Computed values

We ran SevenNet-l3i5+D3(BJ) (machine-learned potential) on trigonal Hf₂SnS₄Se₂ [P3m1] (remark: without LO-TO splitting) and found that its highest phonon wavenumber at q = 0 (without LO–TO splitting) is 327 cm-1.
When tetragonal YVSe₄ [I4₁/a] is calculated with r²SCAN, the electron effective mass is 1.41 mₑ.
When rhombohedral ScHf₂Fe₉ [R-3m] (-1.5% [0001] uniaxial strain) is calculated with PBEsol, the average volume per atom is 12.8 Å³ per atom.
We ran PBEsol on Ta2Ir5Co [Amm2] and found that its density of states N(E) averaged over approximately E_F ± 0.2 eV is 0.467 states/eV per atom.
When MnRu3Ga4 [P4/mmm] is calculated with PBEsol, the transverse elastic wave velocity in the polycrystal is 2.925 km s⁻¹ and the elastic Debye temperature θ_D is 411.3 K.
We ran r²SCAN on NaBaAgHfS4 [P-42c] and found that its orientationally averaged effective hole mass (harmonic average) is 0.867 mₑ and its total energy with respect to the I-4-ordered phase is 5.453 meV per atom.
We ran MS2 on tetragonal Cd₃HgS₃Se [P4/mmm] (remark: doubtful: it includes the strain energy of another functional's geometry) and found that its ΔH_f is -0.42 eV per atom.
We ran r²SCAN on tetragonal Rb₂SI₄ [I4/mmm] (remark: doubtful) and found that its orientationally averaged effective hole mass (harmonic average) is 4.036 mₑ.